Compound, Symmetry, System, Functional, Remark, Result
U4PdPt3Au16, P-43m, -, PBEsol, -, density ρ 17.94 g/cm^3; average nearest-neighbor distance 2.840 Å; lattice parameter a 7.628 Å; Pd–neighbour distance averaged over the 16 closest atoms 3.197 Å; Pt–neighbour distance averaged over the 16 closest atoms 3.197 Å
K2N2F, C2/m, -, PBEsol, -, Θ_D (elastic) 311.8 K
Ta2Sn4Pt2PSe15, P3m1, well-separated dopants, rVV10, -, DOS near E_F (about ±0.4 eV) 0.372 states/eV per atom
Y3Ag3Al8, C2/m, "Ge substituting for Al (5-fold site), 1 in 16", r2SCAN, -, DOS near E_F (about ±0.4 eV) 0.361 states/eV per atom
Sb2S3, -, "neutral missing S atom (v(S)) (3-fold site) in a sheet, supercell of 30 atoms", HSE06@PBE, -, calculated largest gap near E_F 1.415 eV; calculated gap between the highest occupied and lowest unoccupied levels 1.415 eV
Ge3Bi2S6, Cm, "substitutional Cl impurity at the S site (Cl(S)) (site 3 of 6), sublattice concentration 1/18", PET-OMat-S (machine-learned potential), doubtful: it includes the strain energy of another functional's geometry, ΔE_sub -0.5 eV
Rb2P2MnS6, P21/c, -, MACE-MPA-0 (machine-learned potential), -, formation energy per atom -0.7 eV/atom
B4 MgS (11-20) surface, -, film 18.1 angstroms in thickness, TASK, -, E_vac − E_CBM 1.0 eV
AuAg4In, C2/m, -, PBEsol, -, cell volume per atom 17 Å³/atom
alpha-SnO, -, "substitutional Y impurity at the Sn site (Y(Sn)), sublattice concentration 1/16", vdW-DF3-opt1, -, DOS near E_F (about ±0.4 eV) 0.114 states/eV per atom
Sr4NiO6, R-3c, -, r2SCAN, -, calculated largest gap near E_F 1.599 eV; calculated gap between the highest occupied and lowest unoccupied levels 1.599 eV
Zr2Nb2Pd, I4/mmm, "neutral missing Zr atom (v(Zr)), supercell of 25 atoms", rSCAN, -, DOS near E_F (about ±0.4 eV) 0.903 states/eV per atom
TaSnSe2, P-6m2, -, MACE-MPA-0 (machine-learned potential), -, formation energy per atom -0.6 eV/atom
YAgZrS4, Imma, -, DD-r2SCANH, -, calculated largest gap near E_F 1.696 eV; calculated gap between the highest occupied and lowest unoccupied levels 1.696 eV
AgGaP2S6, C2, "two-dimensional crystal, 1L", rVV10, -, cleavage energy E_cl 0.3 J/m^2
Zr3PtCu2Al3, P31m, "neutral Pt-on-Al antisite (Pt(Al)), 27-atom simulation cell, with respect to the elemental phases", r2SCAN+SOC, -, E_f 0.1 eV